| Formula | Method | Work of separation [J/m²] | Shortest interfacial contact distance [Å] | Contact potential difference (CPD) [eV] |
|---|---|---|---|---|
| LuPd(110) (Pm-3m)/V₈N(100) (P4₂/mnm) interface | r2SCAN+rVV10 | 3.44 | 2.60 | -1.33 |